According to PET-OMat-S (machine-learned potential), Sr<sub>2</sub>P (space group Pnnm, #58) has an E<sub>f</sub> of -0.85 eV/atom. At the HSE06 level, NiBaPF (space group P4/nmm, #129) shows an E<sub>f</sub> of -2.01 eV/atom. According to HSE06, AgAuSb<sub>4</sub> (space group P2/m, #10) has an E<sub>f</sub> of 0.07 eV/atom. According to PET-OMat-S (machine-learned potential), PbAg<sub>2</sub>SrGe (space group Imm2, #44) has an E<sub>f</sub> of -0.25 eV/atom.